Computed values

* reaction MoO2(acac)2* → MoO2(CH3C(O)CC(CH3)O)(acac)* + H* on Mo(110) precovered with 9.1 CO per nm², 1.75 nm² cell, acac: acetylacetonate: harmonic transition-state theory on RPBE//rev-vdW-DF2 (remark: may be too fast, as any rise to the separated fragments isn't counted; the reactant is unbound in this method, so this means little) log10 of the forward rate constant in s⁻¹ (200 °C) -1.4, log10 of the forward rate constant in s⁻¹ (300 °C) 1.1, log10 of the forward rate constant in s⁻¹ (400 °C) 2.9
* surface reaction N2H4(ads) → 2 NH2(ads) on Ru(10-15) with C2H5 preadsorbed at a coverage of 5.9 nm⁻², slab area 1.35 × 10⁻¹⁴ cm² per cell: harmonic transition-state theory on optB88-vdW//rev-vdW-DF2 (remark: the same calculation in rev-vdW-DF2 missed its lab check on clean surfaces' barriers; the layer has a lower arrangement that the search missed; the layer rearranges into a higher form than its reference, and a lower one may exist; the search may have missed a lower arrangement of the layer) log10 of the forward rate constant in s⁻¹ (200 °C) 8.3, log10 of the forward rate constant in s⁻¹ (300 °C) 9.1, log10 of the forward rate constant in s⁻¹ (400 °C) 9.6, log10 of the backward rate constant in s⁻¹ (300 °C, per site at unit coverages) -9.5
* the reaction cyclo[CCHCHCHCH]* → cyclo[CCCHCHCH]* + H* on Hf/N-terminated HfN(100): harmonic transition-state theory on RPBE//rev-vdW-DF2 log10 of the forward rate constant in s⁻¹ (200 °C) -4.3, log10 of the forward rate constant in s⁻¹ (300 °C) -1.4, log10 of the forward rate constant in s⁻¹ (400 °C) 0.7, log10 of the backward rate constant in s⁻¹ (300 °C, per site at unit coverages) 2.8
* dissociation of adsorbed Ni(CH2CHCH2)2 into adsorbed Ni(CH2CHCH2) and CH2CHCH2 on Si-terminated NiSi2(111) with 5.2 preadsorbed I atoms per nm², slab area 1.15 × 10⁻¹⁴ cm² per cell: harmonic transition-state theory on rev-vdW-DF2 (remark: this method missed its lab check on clean surfaces' barriers; may be too fast, as any rise to the separated fragments isn't counted) log10 of the forward rate constant in s⁻¹ (200 °C) 11.2, log10 of the forward rate constant in s⁻¹ (300 °C) 11.6, log10 of the forward rate constant in s⁻¹ (400 °C) 11.9, log10 of the reaction probability per collision from the gas (300 °C, if the layer doesn't block it) 0.0